Computed values

Calculations on MgPbSSe in P3m1 with DFT (LDA) (remark: without LO-TO splitting) yield a top zone-centre optical mode of 333 cm⁻¹.
Calculations on InBGaAl$_2$As$_5$ in R3m (at the lattice parameters of InBGaAl$_2$P$_5$) with PET-OMAD-S (machine-learned potential) (remark: without LO-TO splitting) yield a top zone-centre optical mode of 677 cm⁻¹.
With PET-OMat-S (machine-learned potential), we obtain for a 2D sheet of Sn$_2$STe (both in-plane lattice constants changed by +1%) (remark: without LO-TO splitting) a top zone-centre optical mode of 267 cm⁻¹.
Calculations on BaSrZr$_2$O$_6$ in Amm2 with DFT-PBEsol (remark: without LO-TO splitting) yield a top zone-centre optical mode of 753 cm⁻¹.
With MACE-MPA-0 (machine-learned potential), we obtain for TlSbS$_3$ in Pnma (remark: without LO-TO splitting) a top zone-centre optical mode of 276 cm⁻¹.
Calculations on YGaN$_2$ in P3m1 with DFT-PBEsol (remark: without LO-TO splitting) yield a top zone-centre optical mode of 629 cm⁻¹.
Calculations on SnGe3 in P-6m2 with GFN1-xTB (tight binding) (remark: without LO-TO splitting) yield a top zone-centre optical mode of 250 cm⁻¹.
With DFT-PBEsol, we obtain for RhNiCuAl3 in Cmcm (remark: without LO-TO splitting) a top zone-centre optical mode of 392 cm⁻¹.
Calculations on cobalt monoboride in Cmcm (under uniaxial strain of +2.4% in the [100] direction, other dimensions fixed) with PET-OMat-S (machine-learned potential) (remark: without LO-TO splitting) yield a top zone-centre optical mode of 675 cm⁻¹.
Calculations on cadmium dichloride in R$\bar{3}$m with PET-OMat-S+D3(BJ) (machine-learned potential) (remark: without LO-TO splitting) yield a top zone-centre optical mode of 221 cm⁻¹.
With DFT-r2SCAN, we obtain for TaSi in P63/mmc (at 3 GPa) (remark: without LO-TO splitting) a top zone-centre optical mode of 477 cm⁻¹.
Calculations on La$_2$Mn$_2$O$_7$ in Fd$\bar{3}$m with DFT-PBEsol (remark: without LO-TO splitting) yield a top zone-centre optical mode of 601 cm⁻¹.